Q: What does r2SCAN+U give for Cu2FeGaRh2O7 (R3m)?
A: The energy gain ΔE of the lowest spin order identified, collinear or noncollinear, vs. the candidate's own order is 21.1 meV per magnetic atom, the noncollinear stabilization energy with the crystal structure held fixed is 25.7 meV per magnetic atom, the spin-spin angle θ_ij of the nearest noncollinear pair is 120 deg, the E(lowest collinear) − E(noncollinear) is 21.1 meV per magnetic atom, the noncoplanar energy gain ΔE vs. the lowest collinear or coplanar spin arrangement is 0.0 meV per magnetic atom and the magnetization allowing for noncollinear spins is 0.00 T.

Task: estimate the r2SCAN+U result for LiMnOsTcO6 (C2).
Answer: energy gain ΔE of the lowest spin order identified, collinear or noncollinear, vs. the candidate's own order 0.0 meV per magnetic atom, noncollinear stabilization energy with the crystal structure held fixed 0.0 meV per magnetic atom, E(lowest collinear) − E(noncollinear) 0.0 meV per magnetic atom, noncoplanar energy gain ΔE vs. the lowest collinear or coplanar spin arrangement 0.0 meV per magnetic atom, ΔE = E(FM) − E(lowest order, noncollinear included) 0.0 meV per magnetic atom and magnetization allowing for noncollinear spins 0.56 T

Q: What does DFT-r2SCAN give for Ca3IrO6 (R-3)?
A: The energy gain ΔE of the lowest spin order identified, collinear or noncollinear, vs. the candidate's own order is 0.0 meV per magnetic atom, the noncollinear stabilization energy with the crystal structure held fixed is 0.0 meV per magnetic atom, the E(lowest collinear) − E(noncollinear) is 0.0 meV per magnetic atom, the noncoplanar energy gain ΔE vs. the lowest collinear or coplanar spin arrangement is 0.0 meV per magnetic atom, the ΔE = E(FM) − E(lowest order, noncollinear included) is 23 meV per magnetic atom and the magnetization allowing for noncollinear spins is 0.00 T.

Q: What does r2SCAN+U give for NaFe3Pd2O9 (R-3c)?
A: The energy gain ΔE of the lowest spin order identified, collinear or noncollinear, vs. the candidate's own order is 16.3 meV per magnetic atom, the noncollinear stabilization energy with the crystal structure held fixed is 20.6 meV per magnetic atom, the spin-spin angle θ_ij of the nearest noncollinear pair is 120 deg, the E(lowest collinear) − E(noncollinear) is 16.3 meV per magnetic atom, the noncoplanar energy gain ΔE vs. the lowest collinear or coplanar spin arrangement is 0.0 meV per magnetic atom and the ΔE = E(FM) − E(lowest order, noncollinear included) is 253 meV per magnetic atom.

Task: estimate the r2SCAN+U result for cuprous ferrite (Pca2_1).
Answer: energy gain ΔE of the lowest spin order identified, collinear or noncollinear, vs. the candidate's own order 11.9 meV per magnetic atom, noncollinear stabilization energy with the crystal structure held fixed 9.2 meV per magnetic atom, spin-spin angle θ_ij of the nearest noncollinear pair 127 deg, E(lowest collinear) − E(noncollinear) 11.9 meV per magnetic atom, noncoplanar energy gain ΔE vs. the lowest collinear or coplanar spin arrangement 0.0 meV per magnetic atom and ΔE = E(FM) − E(lowest order, noncollinear included) 186 meV per magnetic atom

Q: What does r2SCAN+U give for Ba3Fe3CrW3O18 (P3)?
A: The energy gain ΔE of the lowest spin order identified, collinear or noncollinear, vs. the candidate's own order is 10.3 meV per magnetic atom, the noncollinear stabilization energy with the crystal structure held fixed is 12.5 meV per magnetic atom, the E(lowest collinear) − E(noncollinear) is 9.2 meV per magnetic atom, the noncoplanar energy gain ΔE vs. the lowest collinear or coplanar spin arrangement is 0.0 meV per magnetic atom and the ΔE = E(FM) − E(lowest order, noncollinear included) is 159 meV per magnetic atom.

Q: What does r2SCAN+U give for MnRu2O6 (P-31m)?
A: The energy gain ΔE of the lowest spin order identified, collinear or noncollinear, vs. the candidate's own order is 0.0 meV per magnetic atom, the noncollinear stabilization energy with the crystal structure held fixed is 0.0 meV per magnetic atom, the E(lowest collinear) − E(noncollinear) is 0.0 meV per magnetic atom, the noncoplanar energy gain ΔE vs. the lowest collinear or coplanar spin arrangement is 0.0 meV per magnetic atom, the magnetization allowing for noncollinear spins is 0.12 T and the m_net per magnetic atom (spins free to rotate) is 0.33 μB.

Q: What does r2SCAN+U give for LaCu3AlTc3O12 (R-3)?
A: The energy gain ΔE of the lowest spin order identified, collinear or noncollinear, vs. the candidate's own order is 16.2 meV per magnetic atom, the noncollinear stabilization energy with the crystal structure held fixed is 18.1 meV per magnetic atom, the spin-spin angle θ_ij of the nearest noncollinear pair is 125 deg, the E(lowest collinear) − E(noncollinear) is 16.2 meV per magnetic atom, the noncoplanar energy gain ΔE vs. the lowest collinear or coplanar spin arrangement is 0.0 meV per magnetic atom and the ΔE = E(FM) − E(lowest order, noncollinear included) is 173 meV per magnetic atom.

Task: estimate the r2SCAN+U result for CuMg2O3 (Immm).
Answer: energy gain ΔE of the lowest spin order identified, collinear or noncollinear, vs. the candidate's own order 0.0 meV per magnetic atom, noncollinear stabilization energy with the crystal structure held fixed 0.0 meV per magnetic atom, E(lowest collinear) − E(noncollinear) 0.0 meV per magnetic atom, noncoplanar energy gain ΔE vs. the lowest collinear or coplanar spin arrangement 0.0 meV per magnetic atom, ΔE = E(FM) − E(lowest order, noncollinear included) 113 meV per magnetic atom and magnetization allowing for noncollinear spins 0.00 T

Task: estimate the r2SCAN+U result for manganese monoxide (P6_3/mmc).
Answer: energy gain ΔE of the lowest spin order identified, collinear or noncollinear, vs. the candidate's own order 0.0 meV per magnetic atom, noncollinear stabilization energy with the crystal structure held fixed 0.0 meV per magnetic atom, E(lowest collinear) − E(noncollinear) 0.0 meV per magnetic atom, noncoplanar energy gain ΔE vs. the lowest collinear or coplanar spin arrangement 0.0 meV per magnetic atom, ΔE = E(FM) − E(lowest order, noncollinear included) 82 meV per magnetic atom and magnetization allowing for noncollinear spins 0.00 T

Task: estimate the DFT-r2SCAN result for CaNb3O6 (Immm).
Answer: energy gain ΔE of the lowest spin order identified, collinear or noncollinear, vs. the candidate's own order 0.0 meV per magnetic atom, noncollinear stabilization energy with the crystal structure held fixed 0.0 meV per magnetic atom, E(lowest collinear) − E(noncollinear) 0.0 meV per magnetic atom, noncoplanar energy gain ΔE vs. the lowest collinear or coplanar spin arrangement 0.0 meV per magnetic atom, ΔE = E(FM) − E(lowest order, noncollinear included) 9 meV per magnetic atom and magnetization allowing for noncollinear spins 0.00 T

Q: What does r2SCAN+U give for alpha-copper(II) orthovanadate?
A: The energy gain ΔE of the lowest spin order identified, collinear or noncollinear, vs. the candidate's own order is 0.0 meV per magnetic atom, the noncollinear stabilization energy with the crystal structure held fixed is 0.0 meV per magnetic atom, the E(lowest collinear) − E(noncollinear) is 0.0 meV per magnetic atom, the noncoplanar energy gain ΔE vs. the lowest collinear or coplanar spin arrangement is 0.0 meV per magnetic atom, the ΔE = E(FM) − E(lowest order, noncollinear included) is 5 meV per magnetic atom and the magnetization allowing for noncollinear spins is 0.00 T.

Task: estimate the DFT-r2SCAN result for Cs2Ag3HfF12 (C2).
Answer: energy gain ΔE of the lowest spin order identified, collinear or noncollinear, vs. the candidate's own order 0.0 meV per magnetic atom, noncollinear stabilization energy with the crystal structure held fixed 0.0 meV per magnetic atom, E(lowest collinear) − E(noncollinear) 0.0 meV per magnetic atom, noncoplanar energy gain ΔE vs. the lowest collinear or coplanar spin arrangement 0.0 meV per magnetic atom, ΔE = E(FM) − E(lowest order, noncollinear included) 59 meV per magnetic atom and magnetization allowing for noncollinear spins 0.00 T

Q: What does r2SCAN+U give for CoMnF6 (P-1)?
A: The energy gain ΔE of the lowest spin order identified, collinear or noncollinear, vs. the candidate's own order is 1.9 meV per magnetic atom, the noncollinear stabilization energy with the crystal structure held fixed is 1.7 meV per magnetic atom, the E(lowest collinear) − E(noncollinear) is 1.9 meV per magnetic atom, the noncoplanar energy gain ΔE vs. the lowest collinear or coplanar spin arrangement is 0.0 meV per magnetic atom and the ΔE = E(FM) − E(lowest order, noncollinear included) is 60 meV per magnetic atom.

Q: What does r2SCAN+U give for CaCu3SnTc3O12 (Pmmn)?
A: The energy gain ΔE of the lowest spin order identified, collinear or noncollinear, vs. the candidate's own order is 12.5 meV per magnetic atom, the noncollinear stabilization energy with the crystal structure held fixed is 15.7 meV per magnetic atom, the spin-spin angle θ_ij of the nearest noncollinear pair is 121 deg, the E(lowest collinear) − E(noncollinear) is 12.5 meV per magnetic atom, the noncoplanar energy gain ΔE vs. the lowest collinear or coplanar spin arrangement is 0.0 meV per magnetic atom and the ΔE = E(FM) − E(lowest order, noncollinear included) is 184 meV per magnetic atom.

Q: What does DFT-r2SCAN give for Mg5Fe2O8 (P-3m1)?
A: The energy gain ΔE of the lowest spin order identified, collinear or noncollinear, vs. the candidate's own order is 30.0 meV per magnetic atom, the noncollinear stabilization energy with the crystal structure held fixed is 37.9 meV per magnetic atom, the spin-spin angle θ_ij of the nearest noncollinear pair is 120 deg, the E(lowest collinear) − E(noncollinear) is 30.0 meV per magnetic atom, the noncoplanar energy gain ΔE vs. the lowest collinear or coplanar spin arrangement is 0.0 meV per magnetic atom and the ΔE = E(FM) − E(lowest order, noncollinear included) is 370 meV per magnetic atom.